Computed values

Si:V (Fd-3m, [V] = 7.7×10²⁰ cm⁻³, 1.56% of Si sites), periodic neutral impurities, r2SCAN lattice of the undoped host, spin-orbit coupling neglected by r2SCAN (remark: not checked against measurements; its carriers are neither clearly free nor bound; the valence band edge is ill-defined) -> centroid of the minority-spin V d resonance in the conduction band, measured from the valence band maximum 2.26 eV, minority-spin V d conduction-band level bottom above the VBM 1.52 eV, highest energy of the minority-spin V d-like states in the conduction band above the top of the valence band 3.25 eV, filling of the minority-spin CB level with V d character 0.0 %, V character of the minority-spin V d resonance in the conduction band 36 %
V-doped SiGe (F-43m, 6.25% of Si sites substituted, 1.5×10²¹ cm⁻³), ordered alloy, neutral dopants in a periodic supercell, undoped r2SCAN lattice parameters, without SOC by HSE06 on r2SCAN geometries (remark: not checked against measurements; its carriers are neither clearly free nor bound; the valence band edge is ill-defined) -> centroid of the minority-spin V d resonance in the conduction band, measured from the valence band maximum 2.27 eV, minority-spin V d conduction-band level bottom above the VBM 1.89 eV, highest energy of the minority-spin V d-like states in the conduction band above the top of the valence band 2.51 eV, filling of the minority-spin CB level with V d character 0.0 %, V character of the minority-spin V d resonance in the conduction band 35 %